Calculated properties

r2SCAN gives hexagonal B2Hf a ΔE_f of -1.07 eV per atom. In the lab, it shows a formation enthalpy of -334.7 kJ/mol (hexagonal, 298 K).
r2SCAN+rVV10 gives GeSe2Sn (space group No. 26) a ΔE_f of -0.34 eV per atom.